Computed values

- Mn3Co3Al2 [Pn-3m]: DFT (r2SCAN) theoretical density 6.82 g/cc, cohesive energy 4.20 eV per atom, total DOS at the Fermi energy 0.21 per eV per atom
- Cr3GaC [No. 221]: DFT (r2SCAN) mean atomic volume 12.3 Å3/atom
- U2IrC2 [No. 139]: DFT-PBE theoretical density 15.22 g/cc, E_hull (compound itself excluded from the hull) -52 meV atom⁻¹, cohesive energy 7.46 eV per atom, total DOS at the Fermi energy 1.63 per eV per atom
- La4Y2OsCd2 [No. 71]: DFT (r2SCAN) mean atomic volume 30.9 Å3/atom
- FeO2 [P21/c]: r2SCAN+U maximum magnetic moment on an individual atom 3.33 μ_B, volume magnetization μ0M 0.00 T, energy of the lowest non-ferromagnetic order relative to the ferromagnetic state -37 meV per magnetic atom
- BaCdZn [No. 194]: DFT (r2SCAN) computed Eg 0.00 eV
- double perovskite Cs2InSbBr6: DFT (r2SCAN) theoretical density 4.10 g/cc, E_hull (compound itself excluded from the hull) 91 meV atom⁻¹, cohesive energy 2.72 eV per atom
- K2PbO3 [P63/mcm]: DFT (r2SCAN) theoretical density 5.70 g/cc, E_hull (compound itself excluded from the hull) -60 meV atom⁻¹, cohesive energy 3.58 eV per atom
- CO2 [Cmce]: r2SCAN+rVV10 enthalpy of formation -1.38 eV per atom
- TlZnGaO4 [No. 160]: DFT (r2SCAN) (remark: the crystal is unstable) O2 release energy 0.95 eV per molecule
- Sr2AsI2 [No. 12]: r2SCAN+rVV10 theoretical density 4.54 g/cc, E_hull (compound itself excluded from the hull) 25 meV atom⁻¹, cohesive energy 3.64 eV per atom
- Ca2GdAs2 [No. 166]: DFT (r2SCAN) mean atomic volume 32.2 Å3/atom
- Sr2PtSi3 [No. 69]: DFT (r2SCAN) theoretical density 5.45 g/cc, E_hull (compound itself excluded from the hull) -57 meV atom⁻¹, cohesive energy 4.70 eV per atom, total DOS at the Fermi energy 0.35 per eV per atom
- NiTi3S6 [No. 148]: DFT-PBE shear elastic modulus 46.6 GPa, Young's modulus (Y) 115 GPa
- Rb2MnVF6 [No. 187]: r2SCAN+U total magnetic moment per atom 0.00 Bohr magnetons per atom
- AgBiOBr2 [No. 11]: DFT-PBEsol total magnetic moment per atom 0.00 Bohr magnetons per atom
- WCr2Si6 [No. 139]: DFT (r2SCAN) shear elastic modulus 195 GPa, Young's modulus (Y) 451 GPa
- CsAg3O4 [No. 123], no spin: DFT (r2SCAN) enthalpy of formation -0.40 eV per atom
- Th3PaO8 [P4/mmm]: DFT (r2SCAN) enthalpy of formation -4.09 eV per atom
- Rb2U2O7 [No. 12]: DFT (r2SCAN) total magnetic moment per atom 0.00 Bohr magnetons per atom
- Fe2MoI6 [No. 2]: r2SCAN+U+rVV10 total magnetic moment per atom 0.00 Bohr magnetons per atom
- Th2OSe3 [No. 164]: r2SCAN+rVV10 total magnetic moment per atom 0.00 Bohr magnetons per atom
- Cs4P2O7 [No. 8]: DFT (r2SCAN) mean atomic volume 23.3 Å3/atom
- Nb4WN3H2 [No. 187]: DFT (r2SCAN) total magnetic moment per atom 0.08 Bohr magnetons per atom
- Tl2Cd3Se4 [No. 72]: hybrid DFT (HSE06) computed Eg 1.83 eV
- Ca2WPN5 [No. 26]: G0W0 with the Wannier-Mott model (from r2SCAN) G0W0-BSE energy of the first direct exciton 1.67 eV
- K3AlP2 [No. 72]: hybrid DFT (HSE06) computed minimum vertical gap between the valence and conduction bands 1.61 eV
- BaCuSeI [Cc]: hybrid DFT (HSE06) computed Eg 2.64 eV
- Eu2CrTaO6 [No. 225]: r2SCAN+U theoretical density 8.57 g/cc, E_hull (compound itself excluded from the hull) 14 meV atom⁻¹, total DOS at the Fermi energy 0.08 per eV per atom
- ε-FeO(OH): r2SCAN+rVV10 enthalpy of formation -1.48 eV per atom; vs experimental value: FeO(OH) (goethite (α), Pnma): formation enthalpy -559.3 kJ/mol (298 K)
- BiPt3Se5 [P31c]: DFT-PBEsol computed Eg 0.00 eV
- RbCrCl3 [No. 221]: r2SCAN+rVV10 enthalpy of formation -1.85 eV per atom